We ran r2SCAN meta-GGA on MgRuCoSi (110) [No. 216] (10.3 Å thick film) and found that its ⟨dNN⟩ is 2.445 Å, its height difference between the highest and lowest nuclei in the film is 9.228 Å and its shortest interatomic distance d_min is 2.372 Å. We ran r2SCAN meta-GGA on Pb5S3Te2 (010) [No. 166] (8.7 Å thick film) and found that its ⟨dNN⟩ is 2.835 Å, its height difference between the highest and lowest nuclei in the film is 7.222 Å and its shortest interatomic distance d_min is 2.735 Å. When MgZrRh (100) [No. 129] (9.7 Å thick film) is calculated with r2SCAN meta-GGA, the ⟨dNN⟩ is 2.700 Å, the height difference between the highest and lowest nuclei in the film is 8.363 Å and the shortest interatomic distance d_min is 2.544 Å. We ran HSE06 hybrid DFT on KGaSe2 (001) [No. 15] (10.7 Å thick film) and found that its ⟨dNN⟩ is 2.601 Å, its height difference between the highest and lowest nuclei in the film is 9.524 Å and its shortest interatomic distance d_min is 2.246 Å. We ran r2SCAN+rVV10 on a sheet of 2H-CdI2 [P-3m1] (4 layers) and found that its ⟨dNN⟩ is 3.000 Å, its height difference Δz between the highest and lowest atoms is 24.11 Å and its average layer spacing d_avg is 6.887 Å. When the (101) surface of Ba3Lu2O6 [I4/mmm] (8.4 Å film) is calculated with HSE06 hybrid DFT, the ⟨dNN⟩ is 2.245 Å, the height difference between the highest and lowest nuclei in the film is 7.883 Å and the shortest interatomic distance d_min is 2.062 Å. When a 2D sheet of TaMoS2Te2 [No. 6] (layer number N = 1) is calculated with r2SCAN+rVV10, the ⟨dNN⟩ is 2.529 Å, the height difference Δz between the highest and lowest atoms is 3.350 Å, the lattice parameter along the a axis is 3.448 Å and the unit-cell edge length b is 5.978 Å. We ran DFT (PBEsol) on a (11-20) slab of Pt2ZnGe2 (≈9-Å-thick layer with the outermost Pt substituted by Ag, indices in the ordered crystal's lattice basis) and found that its ⟨dNN⟩ is 2.528 Å, its height difference Δz between the highest and lowest atoms is 6.806 Å and its minimum distance d_min from a substitution site to any atom in the rest of the slab is 2.594 Å. We ran DFT (PBEsol) on the (001) surface of Tl2HgSiTe4 [I-42m] (14.0 Å film) and found that its ⟨dNN⟩ is 2.803 Å, its height difference between the highest and lowest nuclei in the film is 12.87 Å and its shortest interatomic distance d_min is 2.491 Å. We ran r2SCAN meta-GGA on HfTa4Nb5 (101) [No. 123] (12.9 Å thick film) and found that its ⟨dNN⟩ is 2.766 Å, its height difference between the highest and lowest nuclei in the film is 11.84 Å and its shortest interatomic distance d_min is 2.632 Å. We ran DFT (PBEsol) on a (001) film of Fe2Pd6Ag (about 8 Å thick (on the ordered crystal's own axes), with Co for the outermost Fe) and found that its ⟨dNN⟩ is 2.509 Å, its height difference Δz between the highest and lowest atoms is 6.222 Å and its minimum distance d_min from a substitution site to any atom in the rest of the slab is 2.422 Å. When La2YO3 (10-10) [No. 164] (12.1 Å thick film) is calculated with r2SCAN meta-GGA, the ⟨dNN⟩ is 2.367 Å, the height difference between the highest and lowest nuclei in the film is 11.20 Å and the shortest interatomic distance d_min is 2.172 Å. When ScTiP (100) [No. 129] (13.0 Å thick film) is calculated with r2SCAN meta-GGA, the ⟨dNN⟩ is 2.626 Å, the height difference between the highest and lowest nuclei in the film is 11.39 Å and the shortest interatomic distance d_min is 2.557 Å. When CoPd4Ni3 (11-20) [No. 156] (3.9 Å thick film) is calculated with DFT (PBEsol), the ⟨dNN⟩ is 2.421 Å, the height difference between the highest and lowest nuclei in the film is 2.732 Å and the shortest interatomic distance d_min is 2.162 Å. When U2Ru2Sn (100) [No. 127] (3.7 Å thick film) is calculated with r2SCAN meta-GGA, the ⟨dNN⟩ is 2.565 Å, the height difference between the highest and lowest nuclei in the film is 2.329 Å and the shortest interatomic distance d_min is 2.544 Å. When In3Se2S2 (010) [No. 12] (3.9 Å thick film) is calculated with r2SCAN meta-GGA, the ⟨dNN⟩ is 2.534 Å, the height difference between the highest and lowest nuclei in the film is 2.759 Å and the shortest interatomic distance d_min is 2.502 Å.